Computed values

## Re single atom on a free-standing 1H-TaS2 monolayer with a single O-for-S substitution in the top S layer, adatom arriving from the upper side, at its relaxed position
rev-vdW-DF2 results
Hirshfeld spin moment of Re: 0.00 μ_B
net spin magnetization: 0.0 μ_B